Computed values

Crystal & Symmetry & Theory & cV(298 K) [J/(g K)] \\
\hline
Zn2VO(PO4)2 & I4cm & r2SCAN+U & 0.606 \\